Simulation summary

An O atom (neighbours Ga at 1.82 Å (which has 4 O), Zn at 2.04 Å (4 O), In at 2.15 Å (5 O); 4.0 Å from the defect) at an O vacancy (charge 0; the missing O was bonded to 2 In and 1 Zn; nearest metals Zn at 1.6 Å, In at 1.9 Å, In at 1.9 Å, Ga at 3.3 Å and Zn at 3.6 Å) in melt-quenched amorphous InGaZnO<sub>4</sub> (quench rate 3 K/ps) was studied in LAK ΔSCF on r2SCAN geometries (remark: not checked against measurements; a learned potential made the glass), where its XPS chemical shift ΔE<sub>b</sub> of the O 1s level relative to its mean in the defect-free film equals -0.23 eV.